Simulation summary

When SiGeO4 (P2221, #17) (2:2 superlattice) is calculated with HSE06 hybrid DFT, the density is 2.877 g/cm³, the mean distance to the nearest neighbour is 1.655 Å, the lattice constant a is 5.045 Å, the lattice constant b is 7.530 Å, the lattice constant c is 5.006 Å and the mean distance from Si to its 4 nearest neighbours is 1.619 Å.

When RhAuCd2In2 (P4/mmm, #123) (2:2 superlattice) is calculated with r2SCAN meta-GGA, the density is 9.428 g/cm³, the mean distance to the nearest neighbour is 2.743 Å, the lattice constant a is 4.514 Å, the lattice constant c is 13.04 Å, the mean distance from In to its 10 nearest neighbours is 3.039 Å and the mean distance from Cd to its 10 nearest neighbours is 3.047 Å.

When TiSeS (R-3m, #166) (4:4 superlattice) is calculated with r2SCAN+rVV10, the density is 4.202 g/cm³, the mean distance to the nearest neighbour is 2.486 Å, the lattice constant a is 3.475 Å, the lattice constant c is 72.05 Å, the mean distance from Se to its 3 nearest neighbours is 2.537 Å and the mean distance from S to its 3 nearest neighbours is 2.436 Å.

We ran r2SCAN meta-GGA on Ti6TeS (C2/m, #12) (2:2 superlattice) and found that its density is 5.540 g/cm³, its mean distance to the nearest neighbour is 2.571 Å, its lattice constant a is 9.680 Å, its lattice constant b is 3.428 Å, its lattice constant c is 16.15 Å and its β of the conventional cell is 90.19 °.

When ZrTiPt2Ni2Cd2 (P-4m2, #115) (1:1 superlattice) is calculated with DFT (PBEsol), the density is 11.68 g/cm³, the mean distance to the nearest neighbour is 2.733 Å, the lattice constant a is 4.114 Å, the lattice constant c is 7.323 Å, the mean distance from Ti to its 12 nearest neighbours is 2.780 Å and the mean distance from Zr to its 12 nearest neighbours is 2.831 Å.

We ran r2SCAN meta-GGA on RuBC (Pmm2, #25) (1:1 superlattice) and found that its density is 7.737 g/cm³, its mean distance to the nearest neighbour is 1.772 Å, its lattice constant a is 2.737 Å, its lattice constant b is 4.645 Å, its lattice constant c is 4.183 Å and its mean distance from B to its 3 nearest neighbours is 1.657 Å.

We ran r2SCAN meta-GGA on Cu5In (P-62m, #189) and found that its density is 9.162 g/cm³, its mean distance to the nearest neighbour is 2.585 Å, its lattice constant a is 4.597 Å, its lattice constant c is 4.284 Å and its mean distance from In to its 12 nearest neighbours is 2.681 Å.

When Ca2SiGeO6 (R-3m) (2 + 2 superlattice) is calculated with HSE06 hybrid DFT, the density is 4.733 g/cm³, the mean distance to the nearest neighbour is 1.957 Å, the lattice constant a is 5.157 Å, the lattice constant c is 25.31 Å, the mean distance from Si to its 6 nearest neighbours is 1.791 Å and the mean distance from Ge to its 6 nearest neighbours is 1.858 Å.

We ran r2SCAN meta-GGA on Ta5V5Ru2 (Pmmm, #47) (1:1 superlattice) and found that its density is 12.36 g/cm³, its mean distance to the nearest neighbour is 2.662 Å, its lattice constant a is 4.327 Å, its lattice constant b is 4.459 Å, its lattice constant c is 9.479 Å and its mean distance from V to its 8 nearest neighbours is 2.705 Å.

When Cs2PdBiSb (C2/m) (2 + 2 superlattice) is calculated with HSE06 hybrid DFT, the density is 5.638 g/cm³, the mean distance to the nearest neighbour is 3.105 Å, the lattice constant a is 15.26 Å, the lattice constant b is 7.812 Å, the lattice constant c is 13.89 Å and the β of the conventional cell is 89.97 °.

When Ga2SeS (P63mc) is calculated with r2SCAN+D3(BJ), the density is 4.526 g/cm³, the mean distance to the nearest neighbour is 2.392 Å, the lattice constant a is 3.666 Å, the lattice constant c is 15.79 Å and the mean distance from Se to its 3 nearest neighbours is 2.429 Å.

When Zr2CN (Pmmm) (3 + 3 superlattice) is calculated with r2SCAN meta-GGA, the density is 6.868 g/cm³, the mean distance to the nearest neighbour is 2.298 Å, the lattice constant a is 3.294 Å, the lattice constant b is 4.650 Å, the lattice constant c is 9.870 Å and the mean distance from N to its 6 nearest neighbours is 2.333 Å.